Calculated properties

At the DD-PBE0 on HSE06 geometries level, an Y-for-Zr substitution (Y_{Zr}) in HZO (Pc, #7) (polar orthorhombic phase, Hf and Zr in alternate (001) planes, charge 0, spin 1/2, about C1 symmetry, nucleus: Y with 7 O at 2.15 to 2.38 Å, part of the defect, 2.38 Å from the atom with the most spin) (remark: a lower, rearranged state exists; the isotropic part lacks core polarization) shows a ⁸⁹Y isotropic hyperfine coupling constant of 1.09 MHz and an anisotropic ⁸⁹Y hyperfine parameter b (A∥ = a + 2b) of -0.55 MHz. According to DD-PBE0 on HSE06 geometries, Co on Y's site in cubic Y2O3 (Ia-3) (charge -2, spin 1, on the Y site with 6 O at a mean 2.28 Å, about C1 symmetry, nucleus: Y with 6 O at 2.23 to 2.36 Å, 3.27 Å from the atom with the most spin) (remark: hardly checked against measurements for such a metal; the isotropic part lacks core polarization) has a ⁸⁹Y isotropic hyperfine coupling constant of 3.46 MHz and an anisotropic ⁸⁹Y hyperfine parameter b (A∥ = a + 2b) of 0.43 MHz. According to PBEsol on HSE06 geometries, C on O's site next to Y on Al's site in alpha-Al2O3 (R-3c) (charge +1, spin 1/2, about C1 symmetry, nucleus: Y with 6 O at 2.06 to 3.06 Å and 1 C at 2.49 Å, part of the defect, 2.49 Å from the atom with the most spin) (remark: a lower, rearranged state exists; the isotropic part lacks core polarization) has a ⁸⁹Y isotropic hyperfine coupling constant of -19.4 MHz and an anisotropic ⁸⁹Y hyperfine parameter b (A∥ = a + 2b) of -4.63 MHz. At the PBEsol on HSE06 geometries level, the Y–vacancy complex (Y_{Ge}–V_{O}) in α-quartz germanium oxide (charge 0, spin 1/2, about C1 symmetry, nucleus: Y with 6 O at 2.07 to 3.01 Å, part of the defect, 3.47 Å from the atom with the most spin) (remark: this charge is never the stable one; the isotropic part lacks core polarization) shows a ⁸⁹Y isotropic hyperfine coupling constant of -5.77 MHz and an anisotropic ⁸⁹Y hyperfine parameter b (A∥ = a + 2b) of -0.47 MHz.